PBEsol predicts that tetragonal MgHgS₂ (#115) (-3% strain applied along the [001] axis) has an a-axis lattice constant of 4.162 Å, a unit-cell parameter c of 5.481 Å, a density of 5.054 g/cm3, an average nearest-neighbour interatomic distance of 2.468 Å, a d_min(S–first shell) of 2.444 Å and a maximum first-shell bond length around sulfur of 2.541 Å. PBEsol predicts that β-Sn (#141) (-1.6% equibiaxial strain in (001)) has an a-axis lattice constant of 5.735 Å, a unit-cell parameter c of 3.192 Å, a density of 7.511 g/cm3, an average nearest-neighbour interatomic distance of 2.976 Å, a d_min(Sn–first shell) of 2.976 Å and a maximum first-shell bond length around tin of 3.192 Å. As measured, unstrained Sn (β (white, body-centred tetragonal), I41/amd) has a density of 7.29 g/cm³. As measured, unstrained Sn (β tetragonal, I41/amd) has a = 5.831 Å.